Calculated properties

Co₅Ir₂ (112̄0) (space group R3̄m, No. 166), 5.2 Å thick film
functional: MACE-MPA-0 (machine-learned potential)
surface energy γ: 2.4 J/m^2

AgRb₂Cl₇ (010) (space group C2/m, No. 12), 13.7 Å thick film
functional: mBEEF
remark: doubtful: it includes the strain energy of another functional's geometry
surface energy γ: 0.1 J/m^2

Al₂InNP₂ (100) (space group I4̄m2, No. 119), 7.5 Å thick film
functional: DFT-HSE06
surface energy γ: 0.7 J/m^2

scheelite-type praseodymium orthoarsenate (001), 11.5 Å thick film
functional: DFT-PBEsol
surface energy γ: 0.7 J/m^2